Calculated properties

Hf₃NbCN₂ in #107, Si on the C site, on 1 of 5 sublattice sites | r²SCAN | density of states within about 0.4 eV of the Fermi level: 0.425 states/eV per atom
La6In2C in Fm-3m, Zn substituting for In, 1 in 8 | r²SCAN+rVV10 | substitution energy: 1.48 eV
Nb₃N(100) surface in #62, 13.7-Å-thick slab | HSE (remark: doubtful: it includes the strain energy of another functional's geometry) | surface energy: 2.53 J/m²
Sr5Se4Te in I4/m, (100) surface, 19.9 Å film | PBEsol+D3(BJ) (remark: doubtful: it includes the strain energy of another functional's geometry) | surface energy: 0.82 J/m²
Sc₂Mn₂Fe₃CoC₂ in #69 | r²SCAN (remark: doubtful) | volume: 12.3 Å³ per atom
Zr6PtPd in Pm-3, Na substituting for Zr, 1 in 24 | HSE | density of states within about 0.4 eV of the Fermi level: 0.820 states/eV per atom
tetragonal KMnF₃ in #140, Cr on the Mn site, on 1 of 8 sublattice sites | MS-PBEl | net spin moment of the cell: 1 μB | largest spin moment on one atom: 4.581 μB
Nb₂WRuO₈ in #65 | GGA-PBEsol | lowest optical phonon at the zone centre (negative if imaginary): -231.4 cm⁻¹
ordered GeS₀.₁₂₅Se₀.₆₂₅Te₀.₂₅ in #6, Ga on the Ge site (site 6 of 8), on 1 of 16 sublattice sites | PET-OMAD-S (machine-learned potential) (remark: doubtful: it includes the strain energy of another functional's geometry) | substitution energy: -0.04 eV
Ga₂AlN₂P(100) surface in #44, 10.2-Å-thick slab | GAM | ionization potential: 5.39 eV
WCrCo2 in P4/mmm, neutral Cr vacancy, 32-atom cell, from the pure elements | r²SCAN+rVV10 | defect formation energy: 2.18 eV
MgPb₃S₂Se₂(11-20) surface in #160, 8.2-Å-thick slab | r²SCAN (remark: doubtful: it includes the strain energy of another functional's geometry) | surface energy: 0.27 J/m²
YCd₇Se₈ in #123, widely separated impurity pair | HSE | density of states within about 0.4 eV of the Fermi level: 0.120 states/eV per atom
Sc20TaGe11 in Amm2 | LAK | density of states within about 0.4 eV of the Fermi level: 0.614 states/eV per atom
Zr₄SnSe₁₀ in #12, isolated sheet, 2L | r²SCAN+rVV10 | electron affinity: 5.46 eV
V₄AlSe₈ in #216 | GGA-PBEsol | lowest optical phonon at the zone centre (negative if imaginary): 87.75 cm⁻¹
Fr2HgF2Cl2 in I4/mmm | r²SCAN | theoretical smallest direct gap: 3.718 eV
CrGaSe₃ in #36 | r²SCAN+rVV10 | energy of formation: -0.77 eV per atom
CsCN4O2 in P-1 | MACE-MPA-0+D3(BJ) (machine-learned potential) | energy of formation: -0.43 eV per atom
CsCu₃O₂ in #164, Ni on the Cu site, on 1 of 18 sublattice sites | r²SCAN | net spin moment of the cell: 1 μB | largest spin moment on one atom: 0.775 μB
Cs₂NaScH₆, thin (110)-oriented layer, approximately 9 Å thick | r²SCAN | ionization potential: 5.18 eV
ordered HfAs₀.₅P₀.₅(10-10) surface in #166, 4.3-Å-thick slab | r²SCAN (remark: doubtful: it includes the strain energy of another functional's geometry) | surface energy: 1.29 J/m²
Ag₂GaBO₄ in #82 | DD-r²SCANH | theoretical widest gap near the Fermi level: 2.844 eV | theoretical gap between filled and empty levels: 2.844 eV
L12 TiRh₃, Zr on the Ti site, doped with 12.5% zirconium | mBEEF | density of states within about 0.4 eV of the Fermi level: 0.795 states/eV per atom
fcc Co, substitutional Hf dopant, doped with 12.5% hafnium | HSE | density of states within about 0.4 eV of the Fermi level: 0.241 states/eV per atom | spin polarisation near the Fermi level: 46.45 % | net spin moment of the cell: 11.32 μB | largest spin moment on one atom: 1.848 μB
LaY₅Ni₄Au₄ in #1 | r²SCAN | density of states within about 0.4 eV of the Fermi level: 0.653 states/eV per atom | energy of mixing from La3Ni2Au2 and Y3Ni2Au2 in the C2/m structure: 9.069 meV/atom
Tl₃SCl in #12, In on the Tl site (next to 3 S), on 1 of 18 sublattice sites | HSE (remark: doubtful: it includes the strain energy of another functional's geometry) | substitution energy: -0.02 eV
ordered Hf₀.₅Zr₀.₅Zn₂, thin (100)-oriented layer, film thickness ca. 8 Å, Miller–Bravais indices {11-20} in the hexagonal parent, Li substitution at the outermost Zn positions | GGA-PBEsol | density of states within about 0.2 eV of the Fermi level: 0.996 states/eV per atom
NbTi₂Sn₂S₁₀ in #12, isolated sheet, 1-layer slab | DFT-LDA | density of states within about 0.2 eV of the Fermi level: 0.179 states/eV per atom
HfPd₃, thin (0001)-oriented layer, ca. 12 Å thick, outermost palladium exchanged for silver | r²SCAN | density of states within about 0.2 eV of the Fermi level: 0.360 states/eV per atom
ordered Ga₂Se₀.₅S₁.₅Te in #8 | HSE | volume: 27.0 Å³ per atom
GeS, N on the S site in a sheet, doped with 11.1% nitrogen | DFT-LDA (remark: doubtful: a missing or small moment may come from starting with too little spin, or none) | work function: 6.04 eV